crystal & symmetry & system & method & remark & formation enthalpy [eV atom⁻¹] & lab value \\
\hline
PdPt2 intermetallic & P-3m1 & - & r²SCAN & doubtful: it includes the strain energy of another functional's geometry & -0.02 & - \\
magnesium scandium bismuth oxide (Mg2ScBiO6) & P4/mmm & - & MACE-MPA-0 (machine-learned potential) & - & -1.80 & - \\
barium calcium hafnium oxide (BaCaHf2O6) & Pmm2 & - & GGA-PBE & doubtful: it includes the strain energy of another functional's geometry & -3.37 & - \\
strontium tin phosphide (SrSnP) & P-6m2 & - & PET-OMat-S (machine-learned potential) & - & -0.49 & - \\
zirconium tin selenide (ZrSnSe4) & P-4m2 & - & GGA-PBEsol & - & -0.66 & - \\
NiAs-type chromium monotelluride & - & - & GGA-PBEsol & - & 0.06 & - \\
SnSiS4 & P2 & - & PBE+D3 & - & -0.47 & - \\
zinc-blende lead telluride & - & - & GGA-PBE & - & -0.21 & PbTe (B1, Fm-3m): formation enthalpy -73.2 kJ/mol (298 K) \\
LiV3Mn2O8 & C2/m & - & PBE+U & - & -2.39 & - \\
Mg4Hg4S5Se3 & R3m & - & GGA-PBEsol & - & -0.74 & - \\
FePt2Ni9 intermetallic & P4/mmm & - & GGA-PBEsol & - & -0.07 & - \\
Y3AlN4 & R-3m & - & GGA-PBEsol & doubtful: it includes the strain energy of another functional's geometry & -1.60 & - \\
SrBi3 intermetallic & Pm-3m & - & rSCAN & doubtful: it includes the strain energy of another functional's geometry & -0.45 & - \\
GeSi5C6 & P3m1 & - & GGA-PBE & - & -0.15 & - \\
Zn2SSe & Ima2 & - & GGA-PBEsol & - & -0.73 & - \\
indium gallium antimonide (In2GaSb3) & Imm2 & - & GGA-PBE & doubtful: it includes the strain energy of another functional's geometry & -0.12 & - \\
FeSi & P63/mmc & started as wurtzite & GGA-PBE & doubtful: it includes the strain energy of another functional's geometry & 0.28 & FeSi (P213): formation enthalpy -0.412 eV/atom (298 K) \\
Li4HgGeO4 & C2/m & - & SevenNet-0 (machine-learned potential) & - & -1.36 & - \\
ZrHfCN & Cm & - & r²SCAN & - & -1.62 & - \\
zinc hafnium titanium oxide (Zn2HfTiO6) & C2/m & - & GGA-PBE & - & -2.47 & - \\
Rb2Sb2Ni2O7 & P-3m1 & - & PBE+U & - & -1.48 & - \\
Mn2ReCSn & P4/mmm & - & MACE-MPA-0 (machine-learned potential) & - & 0.07 & - \\
hafnium tantalum oxide (HfTa3O8) & Cmmm & - & GGA-PBEsol & - & -2.69 & - \\
brizziite (sodium antimonate) & - & - & SevenNet-0+D3(BJ) (machine-learned potential) & - & -1.77 & - \\
Pb3NbPO8 & R3m & - & r²SCAN & doubtful: it includes the strain energy of another functional's geometry & -2.05 & - \\
lead zirconium niobium oxide (Pb2ZrNbO6) & P4/mmm & - & SevenNet-l3i5 (machine-learned potential) & - & -2.15 & - \\
scandium gallium nitride (ScGaN2) & I41/amd & - & GGA-PBEsol & - & -1.11 & - \\
cubic BTO & - & - & GGA-PBEsol & - & -3.26 & BaTiO3 (P4mm): formation enthalpy -1659.8 kJ/mol (298 K) \\
CaF2-type Si2Ni & - & - & revPBE & - & -0.30 & formation enthalpy -20.7 kcal/mol (CaF2 type) \\
iron nickel boride (FeNiB2) & Amm2 & - & PET-OMat-S (machine-learned potential) & - & -0.30 & - \\
scandium gallium nitride (Sc2GaN3) & I4/mmm & - & GGA-PBEsol & - & -1.40 & - \\
Ga4Al4As7Sb & Pm & - & GGA-PBEsol & - & -0.33 & - \\